Simulation summary

At the DFT-r2SCAN level, Hg$_5$Hf$_6$C$_5$ [#164] shows a mass per unit volume of 12.90 g/cm³, an energy relative to competing phases of 14 meV per atom, an atomisation energy per atom of 5.63 eV atom⁻¹ and a total density of states (TDOS) at E$_F$ of 0.23 per eV per atom. At the the study of adsorption in BEEF-vdW (on RPBE's structures) level, Cu$_2$IrRh(0 0 1) [#99] (slab: large) shows a BEEF-vdW ensemble uncertainty in the O adsorption energy of 0.26 eV, a BEEF-vdW ensemble spread in ΔE$_{ads}$(CO) of 0.14 eV and a BEEF-vdW error estimate for the adsorption energy of O relative to that of CO of 0.18 eV.